Simulation summary

Cs2PdBi2 [Cmcm] was studied in r2SCAN+rVV10, where its ΔH_f equals -0.51 eV atom⁻¹.
Tb6Ni2Ga [Immm] was studied in r²SCAN, where its occupation n_5d per Tb atom equals 2.1, its DOS-weighted average of E − E_F over occupied Tb 5d states equals -1.60 eV, its occupation n_3d per Ni atom equals 8.8, its DOS-weighted average of E − E_F over occupied Ni 3d states equals -2.12 eV, its occupation n_4s per Ga atom equals 1.2 and its DOS-weighted average of E − E_F over occupied Ga 4s states equals -6.25 eV.